DFT results

non-crystalline In-Zn oxide of metal composition In:Zn = 1:3, Zn atom (neighbours O at 1.94, 1.96 and 2.10 Å; H at 1.57 Å; nearest metal Zn at 2.82 Å; 1.57 Å from the defect) at an O vacancy with one H 4.1 Å away (charge -1; as H on metal; the missing O was bonded to 1 In and 3 Zn; the metals nearest to the vacant site are In at 1.4 Å, Zn at 1.8 Å, Zn at 2.1 Å, Zn at 2.7 Å and Zn at 3.3 Å)
functional: r2SCAN ΔSCF
remark: not checked against measurements; a learned potential made the glass; it may ionize in a larger cell; metals trap two of the electrons, and in HSE06 such forms are almost never as stable as charge +1; without the cell's charged background, about 0.2 eV higher per unit of positive charge
core-level Zn 2p binding-energy shift (relative to its element's mean in the defect-free film): -0.07 eV

wurtzite gallium(III) nitride [P6₃mc, hexagonal], Mo substitutional on Ga, charge +2, spin 1/2, about Cs symmetry, nucleus: Ga with 4 N at 1.92 to 2.03 Å, 3.27 Å from the atom with the most spin
functional: DD-PBE0 on HSE06 geometries
remark: the isotropic part lacks core polarization
isotropic ⁶⁹Ga hyperfine coupling a: 3.67 MHz
axial ⁶⁹Ga hyperfine coupling b (A∥ = a + 2b): -0.62 MHz

the transition state of the gas-phase protolysis Nb(OH)2F3 + H2O → Nb(OH)3F2 + HF, singlet path
functional: ωB97X-D3(BJ)
magnitude of the imaginary frequency: 19 cm-1
total Hirshfeld charge on the first reactant's atoms: 0.01 e

TaN (tantalum mononitride) [P6̄2m, hexagonal], Co substitutional on Ta, most stable of the symmetry-inequivalent sites
functional: optB86b-vdW on r2SCAN geometries
remark: not checked against measurements; may not be converged with the cell's size
solution energy (against bulk Co and bulk Ta): 3.08 eV